With r2SCAN ΔSCF, we obtain for a Si atom (bonded to 3 O at 1.65 to 1.71 Å and 1 C at 1.84 Å; bonded to the added C; 3.0 Å into the amorphous SiO2 from the electrode's outer plane) at C on O's site (1.4 Å outside the electrode's outer plane) in a stack of amorphous SiO2 between Mo(110) electrodes with 1.8 more O per nm² (remark: atoms' shifts narrowly missed their lab check; one small model of the interface; the stack has a lower, rebuilt form; the oxide's binding energies are probably too high) a Si 2p BE (vs. E<sub>F</sub>, calibrated to one measured line) of 102.00 eV.

With r2SCAN ΔSCF, we obtain for an added Si atom (bonded to 4 O at 1.63 to 1.67 Å; 2.9 Å into the monoclinic HfO2(001) from the electrode's outer plane) at Si on Hf's site (2.9 Å into the monoclinic HfO2(001) from the electrode's outer plane) in a stack of Ti<sub>3</sub>AlC(001)/m-HfO<sub>2</sub>(001)/Ti<sub>3</sub>AlC(001) stack (remark: atoms' shifts narrowly missed their lab check; one small model of the interface; the stack's own moments are left out; the oxide's binding energies are probably too high) a Si 2p BE (vs. E<sub>F</sub>, calibrated to one measured line) of 103.64 eV.

Calculations on a Si atom (bonded to 3 O at 1.62 to 1.68 Å and 1 Si at 2.46 Å; 1.4 Å from the defect's centre; 3.5 Å into the amorphous SiO2 from the electrode's outer plane) at an O vacancy (3.9 Å into the amorphous SiO2 from the electrode's outer plane) in a stack of TiN(001)/a-SiO<sub>2</sub>/TiN(001) MIM structure with 1.7 added oxygen atoms per nm² with PBEsol ΔSCF on r2SCAN geometries (remark: atoms' shifts narrowly missed their lab check; one small model of the interface; the oxide's binding energies are probably too high) yield a Si 2p BE (vs. E<sub>F</sub>, calibrated to one measured line) of 102.29 eV.